LDA gives Sn4H8N2S2 (C2/c) a calculated band gap of 1.32 eV.

HISS predicts that NbCo2 (P6_3/mmc) (biaxially strained by +1.6% in the (0001) plane, cell otherwise fixed) has a calculated band gap of 0.00 eV. Measurements on unstrained NbCo2 (MgCu2 type, Fd-3m) find a band gap of 0 eV (a metal, no gap).

HSE06+D3 predicts that KSbI4 (C2/m) ((100) biaxial strain, ε = +1.5%) has a calculated band gap of 1.97 eV.

PBEsol gives TaIrNi2 (P4/mmm) a calculated band gap of 0.00 eV.